[AM05] BaSr2CaSe3S (Pm) (remark: doubtful): conduction-band effective mass = 0.40 m_0
[r2SCAN] Ba2AuP (Fm-3m): conduction-band effective mass = 0.17 m_0
[r²SCAN+D3(BJ)-ATM] BeCa2O3 (Imm2): conduction-band effective mass = 0.91 m_0
[LDA] Cd2Zn4S3Se3 (P3m1): conduction-band effective mass = 0.10 m_0
[GLLB-SC] MgPbP2 (I-42d): conduction-band effective mass = 0.12 m_0
[r²SCAN-L] AuAgF6 (P312): conduction-band effective mass = 1.30 m_0
[r2SCAN] In4GaBP6 (C222): conduction-band effective mass = 0.14 m_0
[MS0] In2Al4AsPSb4 (Cm) (remark: doubtful: the gap is so narrow that the bands may be inverted): conduction-band effective mass = 0.11 m_0
[mTASK] LiBa2AgP2 (P-6m2): conduction-band effective mass = 0.51 m_0
[TASK] K3In2Br5 (I4/mmm): conduction-band effective mass = 0.42 m_0
[PBEsol] Pb3S2Se (P-3m1) (remark: doubtful): conduction-band effective mass = 0.12 m_0
[LDA] Mg3HgS4 (P-43m): conduction-band effective mass = 0.19 m_0
[LDA (VWN)] CsSnSb (R3m) (remark: doubtful: the gap is so narrow that the bands may be inverted): conduction-band effective mass = 0.23 m_0
[TASK] Ba2GeSe4 (Ama2): conduction-band effective mass = 0.57 m_0
[r2SCAN] Ca2LaNbO6 (C2/m): conduction-band effective mass = 0.94 m_0
[PBEsol] BeMg3O4 (I-42m): conduction-band effective mass = 0.36 m_0